{"formula": "an N vacancy with added 2 H near the interface of Al2O3 on GaN(0001)", "case": "6.2 Å into the GaN from interface 2, the N face, (000-1), of GaN against Al2O3", "xc": "DFT-HSE06", "remark": "one site in one model; not checked against measurements", "binding energy of 2 H relative to free atoms (positive = bound), in charge state +2 before and after [eV]": 3.82, "binding energy of 2 H relative to free atoms (positive = bound), in charge state +1 before and after [eV]": 4.18, "binding energy of 2 H relative to free atoms (positive = bound), in charge state 0 before and after [eV]": 3.84, "binding energy of 2 H relative to free atoms (positive = bound), in charge state -1 before and after [eV]": 3.90, "binding energy w.r.t. 2 gas-phase H atoms (positive when bound), mid-gap Fermi level of GaN [eV]": 4.18, "energy released on binding 2 free H atoms, EF = E_CBM of GaN [eV]": 3.90}
{"formula": "Si vacancy with added 3 H near the interface of pseudomorphic Si0.75Ge0.25 on Si(001)", "case": "Si side of interface 1, d = 3.4 Å", "xc": "TASK", "remark": "one site in one model; the same calculation in HSE06 missed its lab check", "thermodynamic charge-state transition energy (0/-1) from the valence band top of Si0.75Ge0.25 [eV]": 0.63}
{"formula": "polar Pca2₁ phase of Hf0.5Zr0.5O2 with 12.5 cat.% Al and 6.25 cat.% W", "case": "zero external stress, single Hf13Zr13Al4W2O64 SQS cell, concerted ferroelectric switching by O migration across the cation layers via Pbcm", "xc": "HSE06 on r2SCAN+rVV10 geometries", "theoretical Eg (at the transition state) [eV]": 3.27}
{"formula": "4H-SiC", "sg": "P6_3mc", "case": "vanadium substitutional on Si paired with the Si vacancy, hk configuration on Si sites, total magnetic moment 1 μ_B for q = 0 and 2 μ_B for q = -1", "xc": "r2SCAN + one-dimensional multiphonon theory with HSE06 coupling", "remark": "the same atoms are lower as another defect; the spin is unsure; may be a broken-symmetry spin state; other routes probably dominate; such values missed their lab check badly, and real capture can be far faster", "direct non-radiative multiphonon capture cross-section for electrons at room temperature, defect initially in charge state 0 [cm²]": 3.4e-24, "direct MPE hole capture cross section at room temperature (initial charge -1) [cm²]": 2e-18}
{"formula": "AlSc", "sg": "Pm-3m", "case": "Ca_Sc defect, chemical-potential range limited by precipitation of the pure elements or by vacancies forming spontaneously, without other compounds as competing phases", "xc": "DFT-r2SCAN", "remark": "not checked against measurements", "Ca impurity formation energy in the Sc-rich limit, referenced to bulk Ca [eV]": 0.90, "Ca impurity formation energy in the Al-rich limit, referenced to bulk Ca [eV]": -0.09}
{"formula": "ZrHfO4", "sg": "Pc", "case": "Sc_Hf-V_O associate, polar orthorhombic phase, alternating Hf/Zr (001) layers, charge state -1, O site coordinated by 2 Hf (2.13–2.25 Å) and 2 Zr (2.13–2.26 Å)", "xc": "DFT-r2SCAN", "remark": "such values missed their lab check", "oxygen 1s initial-state core-level shift (CLS) in binding energy with respect to the pristine crystal, for the one atom with the lower value among 2 inequivalent types 3.2 Å from the center of the defect [eV]": -0.27, "initial-state ΔEB(O 1s) w.r.t. perfect crystal (one atom at r = 3.2 Å from defect center, higher-valued of 2 site types at this r) [eV]": 0.04, "initial-state O 1s core-level shift ΔEB with respect to the perfect crystal for the atom at 3.5 Å from the defect centre [eV]": -0.13, "initial-state O 1s core-level shift ΔEB with respect to the perfect crystal for the atom at 3.6 Å from the defect centre [eV]": -0.05, "initial-state O 1s core-level shift ΔEB with respect to the perfect crystal for the atom at 4.2 Å from the defect centre [eV]": -0.17}
{"formula": "amorphous HfO2 with 6.7 OH groups/nm²", "case": "N atom (in C9H17N2Zr; bonded to 2 C and Zr, and to Hf of the surface) of the adsorbed product of the step O-H* + ZrCp(NMe2)3 → O-Zr(C5H5)(NMe2)2* + HNMe2, surface coverage 0.84 nm⁻²", "xc": "r2SCAN ΔSCF on r2SCAN+rVV10 geometries", "remark": "not checked against measurements; one small patch, and a learned potential made the glass; the product may have lower forms", "N 1s BE shift relative to the average over 3 N atoms with 2 C and one Zr neighbor in free ZrCp(NMe2)3 molecules [eV]": -0.50, "initial-state part of the N 1s shift (relative to N bonded to 2 C and Zr in gaseous ZrCp(NMe2)3, a mean over 3 such atoms) [eV]": 0.35, "final-state (screening) part of the N 1s shift (relative to N bonded to 2 C and Zr in gaseous ZrCp(NMe2)3, a mean over 3 such atoms) [eV]": -0.85}
{"formula": "amorphous In-Zn oxide (In:Zn = 1:5)", "case": "Zn atom (bonded to 3 O and 1 H; to 3 O without the defect; 1.70 Å from the defect) at an O vacancy with one H 2.2 Å away (charge -1; as H on metal; the missing O was bonded to 4 Zn; the metals nearest to the vacant site are Zn at 1.6 Å, Zn at 1.6 Å, Zn at 1.9 Å, Zn at 2.3 Å and Zn at 3.4 Å)", "xc": "DFT-r2SCAN", "remark": "not checked against measurements; a learned potential made the glass; it may ionize in a larger cell; metals trap two of the electrons, and in HSE06 such forms are almost never as stable as charge +1; without the cell's charged background, about 0.2 eV higher per unit of positive charge; with the core hole its sign may differ", "Zn 1s binding energy shift in the initial-state approximation, relative to the Zn mean in the pristine film [eV]": 0.67, "initial-state zinc 1s core-electron binding energy minus that of the same atom without the defect [eV]": -0.40}
{"formula": "the reaction SiHCl3* → SiHCl2* + Cl* on Si-terminated NbSi2(10-12) precovered with 5.2 I per nm²", "case": "1.53 nm² cell", "xc": "rev-vdW-DF2", "remark": "this method missed its lab check on clean surfaces' barriers; the surface itself rearranges", "activation energy from the adsorbed reactant [eV]": 1.58}
{"formula": "W30Si45N25 (amorphous)", "case": "amorphized by a melt-quench cycle", "xc": "LDA on PBEsol geometries", "remark": "not fully relaxed; a learned potential made the glass", "density of states at the Fermi energy N(EF) [states/(eV atom)]": 0.33}
{"formula": "bare Ti(0001)", "case": "N atom (in C5H14NSi; bonded to 2 C and Si, and to Ti of the surface) of reacted SiMe3(NMe2) (split into C5H14NSi (on Ti) and H (on Ti)), coverage 0.84 per nm²", "xc": "PBEsol ΔSCF on r2SCAN+rVV10 geometries", "remark": "its lab check passed, but had no case like this; other products may be lower", "N 1s core-level binding energy (CLBE, Fermi-level reference, aligned to one measured peak) [eV]": 399.55}
{"formula": "GaN", "sg": "P6_3mc", "case": "decohesion at a (10-10) layer of phosphorus atoms substituting for nitrogen, wurtzite phase, P areal density 1.51 nm⁻², i.e. 1 per 4 in-plane primitive cells, no net charge, cleavage between atomic layers separated by 1.84 Å, mixed Ga/N termination on each side", "xc": "HSE06 on r2SCAN geometries", "remark": "not checked against measurements", "relaxed ΔW_sep per P atom (bulk-to-surface E_seg, negative if embrittling) [eV]": -2.17, "relative change in relaxed cleavage energy compared with the pristine crystal [%]": -14.7, "ideal work of separation to form two relaxed surfaces [J/m^2]": 3.06}
{"formula": "amorphous indium-zinc oxide (1:2 In:Zn)", "case": "Zn atom (bonded to 5 O; 2.81 Å from the defect) at interstitial H (charge -1; as H on metal; nearest metals In at 1.9 Å, In at 2.0 Å, Zn at 2.8 Å, In at 2.9 Å and Zn at 3.1 Å)", "xc": "HSE06 on r2SCAN geometries", "remark": "such values missed their lab check; a learned potential made the glass; usually not the lowest form at this charge", "⁶⁷Zn quadrupolar coupling constant C_Q [MHz]": 16.1}
{"formula": "perovskite BaZrO3 with 1 Sc for Zr and 1 F for O in 8 formula units", "case": "lowest arrangement found, stress-free, space group Pm", "xc": "r2SCAN+rVV10", "remark": "not checked against measurements; its symmetry isn't settled", "relative contribution of O orbitals to the VB edge": 0.99, "Zr-projected weight of the conduction band edge": 0.86, "Ba-projected weight of the conduction band edge": 0.06}
{"formula": "clean (0001) facet of α-Al2O3", "case": "etch step NF3(g) → F (on 1 Al) + NF2 (on 1 O), with the surface's O-Al and O-Al formed (NF3 breaking its N-F bond), 1.37 nm² surface cell", "xc": "HSE06-D3(BJ)//r2SCAN+rVV10", "remark": "not checked against measurements", "initial-state adsorption energy E_ads (negative values indicate binding) [eV]": -0.56, "reaction energy with the separated reactants as the zero of energy [eV]": -1.86, "E_product − E_reactants for the same dissociation (reactants separated, product the lowest in energy found and possibly bonded otherwise than written) [eV]": -2.08}
{"formula": "step Mo((CH3)3CN)2(N(CH3)2)2* ⟶ Mo((CH3)3CN)2(CH3NCH2)(N(CH3)2)* + H* over Mo(321) bearing 9.0 × 10¹⁴ NH cm⁻²", "case": "surface cell area 1.67 nm²", "xc": "optB88-vdW//rev-vdW-DF2", "remark": "the same calculation in rev-vdW-DF2 missed its lab check on clean surfaces' barriers; the layer rearranges into a higher form than its reference, and a lower one may exist; the search may have missed a lower arrangement of the layer; the clean surface's value is doubtful", "transition-state energy relative to that on the clean surface, both referenced to the gas phase [eV]": 2.47}